Crystal & Symmetry & Case & Theory & Result \\
\hline
tetragonal In$_2$CdF$_4$ & I4/mmm, tetragonal & (001) biaxial strain, ε = +2.4% & r2SCAN+rVV10 & wavenumber of the lowest-lying optical phonon at the Brillouin zone centre (negative if imaginary) 58.58 cm^-1 \\
tetragonal SrMgAg$_5$ & I$\bar{4}$m2, tetragonal & - & PET-OMat-S (machine-learned potential) & wavenumber of the lowest-lying optical phonon at the Brillouin zone centre (negative if imaginary) 57.91 cm^-1 \\
orthorhombic Y$_4$Se$_3$O$_4$ & Amm2, orthorhombic & - & MACE-MPA-0 (machine-learned potential) & wavenumber of the lowest-lying optical phonon at the Brillouin zone centre (negative if imaginary) 29.19 cm^-1 \\
trigonal Cs$_2$LiInCl$_6$ & P$\bar{3}$m1, trigonal & uniaxial strain ∥ [1$\bar{1}$00]: +0.75% & r²SCAN & wavenumber of the lowest-lying optical phonon at the Brillouin zone centre (negative if imaginary) 35.82 cm^-1 \\
cubic CaAgCu$_4$ & F$\bar{4}$3m, cubic & - & GGA-PBEsol & wavenumber of the lowest-lying optical phonon at the Brillouin zone centre (negative if imaginary) 96.44 cm^-1; λ 0.244; average distance an electron travels between collisions at room temperature 14.01 nm \\
orthorhombic AgSn$_2$Te$_3$ & Immm, orthorhombic & under uniaxial strain of +3% in the [010] direction, other dimensions fixed & r²SCAN & wavenumber of the lowest-lying optical phonon at the Brillouin zone centre (negative if imaginary) -39.82 cm^-1 \\
tetragonal ordered In$_{0.4}$Ga$_{0.2}$Al$_{0.4}$N & I$\bar{4}$m2, tetragonal & - & PET-MAD-S 1.6 (machine-learned potential) & wavenumber of the lowest-lying optical phonon at the Brillouin zone centre (negative if imaginary) 92.84 cm^-1; isotropic average of the lattice thermal conductivity tensor at room temperature 76.05 W/(m·K); κ$_{lat}$ ⊥ c at room temperature 95.23 W/(m·K); directionally averaged lattice thermal conductivity at room temperature without isotope scattering 78.50 W/(m·K) \\
NaCl-type gallium(II) telluride & - & under +6.75% shear between [001] and [110] & HSE & wavenumber of the lowest-lying optical phonon at the Brillouin zone centre (negative if imaginary) 58.64 cm^-1 \\